Ni₅Ge₃ (C2/c); r²SCAN; rms displacement at 298 K (Ni, a) 0.084 Å; rms displacement at 298 K (Ni, b) 0.088 Å; rms displacement at 298 K (Ni, c) 0.092 Å; rms displacement at 298 K (Ge, a) 0.086 Å; rms displacement at 298 K (Ge, b) 0.079 Å; rms displacement at 298 K (Ge, c) 0.082 Å
RuSi2 (Cmce); r²SCAN; rms displacement at 298 K (Ru, a) 0.050 Å; rms displacement at 298 K (Ru, b) 0.049 Å; rms displacement at 298 K (Ru, c) 0.048 Å; rms displacement at 298 K (Si, a) 0.061 Å; rms displacement at 298 K (Si, b) 0.060 Å; rms displacement at 298 K (Si, c) 0.061 Å
SbAsP₂ (Cm); r2SCAN+rVV10; rms displacement at 298 K (Sb, a) 0.116 Å; rms displacement at 298 K (Sb, b) 0.096 Å; rms displacement at 298 K (Sb, c) 0.132 Å; rms displacement at 298 K (As, a) 0.112 Å; rms displacement at 298 K (As, b) 0.101 Å; rms displacement at 298 K (As, c) 0.137 Å
Sc₅Ti₃N₈ (R3̄m); r²SCAN; rms displacement at 298 K (Sc, c) 0.054 Å; rms displacement at 298 K (Sc, perpendicular to c) 0.052 Å; rms displacement at 298 K (Ti, c) 0.056 Å; rms displacement at 298 K (Ti, perpendicular to c) 0.061 Å; rms displacement at 298 K (N, c) 0.059 Å; rms displacement at 298 K (N, perpendicular to c) 0.059 Å
Mn₂Fe₃Al₃ (Immm); r²SCAN; rms displacement at 298 K (Mn, a) 0.072 Å; rms displacement at 298 K (Mn, b) 0.075 Å; rms displacement at 298 K (Mn, c) 0.074 Å; rms displacement at 298 K (Fe, a) 0.069 Å; rms displacement at 298 K (Fe, b) 0.074 Å; rms displacement at 298 K (Fe, c) 0.075 Å
SrAl₂Te₂Se₂ (Cccm); r2SCAN+rVV10; rms displacement at 298 K (Te, a) 0.101 Å; rms displacement at 298 K (Te, b) 0.107 Å; rms displacement at 298 K (Te, c) 0.130 Å; rms displacement at 298 K (Se, a) 0.110 Å; rms displacement at 298 K (Se, b) 0.134 Å; rms displacement at 298 K (Se, c) 0.106 Å
AgCu₂TaSe₄ (P4̄2m); r2SCAN+rVV10; rms displacement at 298 K (Ag, c) 0.103 Å; rms displacement at 298 K (Ag, perpendicular to c) 0.171 Å; rms displacement at 298 K (Cu, c) 0.147 Å; rms displacement at 298 K (Cu, perpendicular to c) 0.118 Å; rms displacement at 298 K (Ta, c) 0.094 Å; rms displacement at 298 K (Ta, perpendicular to c) 0.087 Å
Ca₄RuO₆ (R3̄c); r²SCAN; rms displacement at 298 K (Ca, c) 0.074 Å; rms displacement at 298 K (Ca, perpendicular to c) 0.081 Å; rms displacement at 298 K (Ru, c) 0.053 Å; rms displacement at 298 K (Ru, perpendicular to c) 0.059 Å; rms displacement at 298 K (O, c) 0.076 Å; rms displacement at 298 K (O, perpendicular to c) 0.089 Å
Ca₂MnAs₂ (Cmc2₁); r²SCAN; rms displacement at 298 K (Ca, a) 0.099 Å; rms displacement at 298 K (Ca, b) 0.108 Å; rms displacement at 298 K (Ca, c) 0.111 Å; rms displacement at 298 K (Mn, a) 0.090 Å; rms displacement at 298 K (Mn, b) 0.099 Å; rms displacement at 298 K (Mn, c) 0.104 Å
Ga₂AlCrS₆ (C2/c); r²SCAN; rms displacement at 298 K (Ga, a) 0.087 Å; rms displacement at 298 K (Ga, b) 0.083 Å; rms displacement at 298 K (Ga, c) 0.082 Å; rms displacement at 298 K (Al, a) 0.091 Å; rms displacement at 298 K (Al, b) 0.088 Å; rms displacement at 298 K (Al, c) 0.083 Å
Ba₂SrSi₆O₁₂N₂ (P3̄); r²SCAN; rms displacement at 298 K (O, c) 0.085 Å; rms displacement at 298 K (O, perpendicular to c) 0.093 Å; rms displacement at 298 K (N, c) 0.105 Å; rms displacement at 298 K (N, perpendicular to c) 0.065 Å
Ti4GeSi7 (P-1); r²SCAN; rms displacement at 298 K (Si, a) 0.063 Å; rms displacement at 298 K (Si, b) 0.073 Å; rms displacement at 298 K (Si, c) 0.066 Å